Formula & Case & Method & Remark & Transition level above valence band of 4H-SiC (+1/0) [eV] \\
\hline
a Si dangling bond (backed by three C) with As in place of the Si near the interface of nitrided SiO2 on the polar faces of 4H-SiC & 0.7 Å into the 4H-SiC from interface 1, the Si face, (0001), of 4H-SiC against nitrided SiO2 & hybrid DFT (HSE06) & one site in one model; this method missed its lab check & 0.19 \\